DFT results

OsRe5Zr3 [R-3] was studied in r2SCAN, where its net magnetization equals 0.00 μB/atom. Within HSE06 with spin-orbit coupling, 3R-InSe is found to have a calculated bandgap of 1.12 eV. When it is measured, the band gap is 1.26 eV (γ, single crystal, 300 K, direct).